First-principles data

1. HfZrN2O (I4mm), neutral hydrogen in an interstitial position, 25-atom supercell: DFT-HSE06 calculated max. energy gap near E_F 2.812 eV, calculated energy gap between occupied and unoccupied states 0.000 eV
2. Al2TaNbO8 (C2): mBJ calculated max. energy gap near E_F 3.812 eV, calculated energy gap between occupied and unoccupied states 3.812 eV
3. MgHg2S3 (Cmc21), sulfur-site phosphorus (next to 3 Hg and 1 Mg), substituted fraction x = 1/18: DFT-r2SCAN calculated max. energy gap near E_F 1.041 eV, calculated energy gap between occupied and unoccupied states 0.000 eV
4. H4CdCN2OCl2 (P-1), Se substituting for O, 1 in 4: HSE06+D3(BJ) calculated max. energy gap near E_F 3.929 eV, calculated energy gap between occupied and unoccupied states 3.929 eV
5. alpha-rhombohedral boron, oxygen on a lattice site (7-fold site), substituted fraction x = 1/48: DD-r²SCANH calculated max. energy gap near E_F 0.813 eV, calculated energy gap between occupied and unoccupied states 0.813 eV, net spin magnetization integrated over the cell 0.996 μB, maximum atom-resolved spin moment 0.217 μB [expt.: undoped B (phase not stated): band gap = 1.55 eV (298 K)]
6. InAl2NP2 (Imm2): r²SCAN+D3(BJ) calculated max. energy gap near E_F 1.302 eV, calculated energy gap between occupied and unoccupied states 1.302 eV
7. Cs2SrMgBi2 (P-4m2), neutral Cs-on-Sr antisite, 24-atom cell: DFT-PBEsol calculated max. energy gap near E_F 0.249 eV, calculated energy gap between occupied and unoccupied states 0.000 eV
8. InGaAlP3 (Cc), neutral phosphorus-on-aluminum antisite defect, 36-atom supercell: TPSSh calculated max. energy gap near E_F 0.824 eV, calculated energy gap between occupied and unoccupied states 0.779 eV